First-principles data

r²SCAN-L gives Ba2HfS2Te2 (space group I4/mmm) (remark: doubtful: it includes the strain energy of another functional's geometry) a formation enthalpy of -1.97 eV/atom.
In the lab, KTa0.5Nb0.5O3 (alloy) shows a band gap of 3.6 eV. optB86b-vdW gives ordered KTa0.5Nb0.5O3 (space group Imm2, orthorhombic) a calculated bandgap energy of 2.09 eV.
r²SCAN+D3(BJ) gives ordered KLu2Ta0.5Nb0.5O6 (space group Cm, monoclinic) (remark: doubtful) a harmonic mean of the directional hole effective masses of 1.990 mₑ.
DFT-r2SCAN predicts that LaY3In4S12 (space group Pm, monoclinic) has a cell volume per atom of 22.5 A^3/atom.
PBEsol+SOC predicts that Gd2BiO2 (space group I4/mmm, tetragonal) (uniaxially strained by +0.5% along [001]) has a magnetic moment per atom of 2.77 μB/atom.
DFT-PBEsol gives BaPdO3 (space group P6_3mc, hexagonal) (uniaxially strained by -1.2% along [11-20]) (remark: without LO-TO splitting) a highest phonon wavenumber at q = 0 (without LO–TO splitting) of 601 cm⁻¹.
DFT-HSE06 predicts that Ag2CuAuSb2 (space group P-4m2, tetragonal) has a calculated bandgap energy of 0.00 eV.
DFT-HSE06 predicts that TiAlC2 (space group P-6m2, hexagonal) has a min. optical phonon freq. at Γ (imag. as negative) of 208.8 cm⁻¹.
rVV10 gives MgVAsO2F8 (space group Cm, monoclinic) (cell parameters taken from MgNbVO2F8) (remark: without LO-TO splitting) a highest phonon wavenumber at q = 0 (without LO–TO splitting) of 1064 cm⁻¹.
DFT-PBEsol predicts that SnSiGe2 (space group Pmm2) (-2.4% uniaxial strain along [100]) has a cell volume per atom of 24.5 A^3/atom.
DFT-r2SCAN gives NaTlSeTe (space group I2_12_12_1, orthorhombic) (remark: doubtful) a ⟨ε∞⟩ of 6.789 and an isotropically averaged refractive index n(λ → ∞) of 2.606.
PET-OMAD-S (machine-learned potential) gives LiAgAl2Se4 (space group I-42m, tetragonal) a VRH shear modulus G of 17.65 GPa, an isotropic Young's modulus in the Voigt–Reuss–Hill (VRH) scheme of 47.28 GPa, a C11 of 65.57 GPa, a C12 of 46.02 GPa, a C13 of 38.79 GPa and a C33 of 64.75 GPa.
PBEsol+DMFT predicts that MoAlSi (space group P3_212, trigonal) has a calculated bandgap energy of 0.00 eV.
DFT-r2SCAN predicts that HfZr2B2 (space group C2/m) has an average DOS within approximately ±0.4 eV of the Fermi level of 0.559 states/eV per atom and a highest zone-center phonon frequency of the computed cell of 568.2 cm⁻¹.
TM predicts that Cd4Hg2STe5 (space group P3m1) (+1% biaxial strain in the (0001) plane) has a strain energy of 1.162 meV atom⁻¹ and a mean biaxial stress (tension positive) of 0.592 GPa.
MACE-MPA-0 (machine-learned potential) predicts that LaIr3Cu2 (space group P6/mmm, hexagonal) has a VRH shear modulus G of 62.63 GPa, an isotropic Young's modulus in the Voigt–Reuss–Hill (VRH) scheme of 167.4 GPa, a C11 of 253.4 GPa, a C12 of 143.6 GPa, a C13 of 113.7 GPa and a C33 of 284.6 GPa.